Calculated properties

r2SCAN with HSE06 band edges gives interstitial O in Mg2Mo3O8 (P63mc) (remark: further charges may be stable) a zero-phonon line for hole capture in charge state -1 of 1.18 eV, an E_rel (h⁺ capture at q = -1) of 0.48 eV, an average phonon energy ⟨ħω⟩ for hole trapping at a defect of charge -1 of 59 meV, a lower bound on the electron–phonon coupling strength (Huang–Rhys S) for hole capture at defect charge -1 of 8.1, a classical barrier ΔEb for non-radiative hole capture in the -1 charge state of 0.26 eV and a peak photon energy emitted if hole capture by the -1 charge state is radiative of 0.70 eV.
r2SCAN with HSE06 band edges gives the Pd_La defect in La2ZnPdO6 (P21/c) a 0–0 transition energy for electron capture starting from charge state +1 of 1.61 eV, a relaxation energy for electron capture in charge state +1 of 0.88 eV, a mean phonon energy ħω for electron capture at q = +1 of 38 meV, a lower-bound estimate of the Huang–Rhys parameter S for electron trapping in charge state +1 of 23.0, a configuration-coordinate crossing-point barrier for electron capture by the +1 charge state of 0.15 eV and a PL peak position for radiative electron capture by the +1 charge state of 0.73 eV.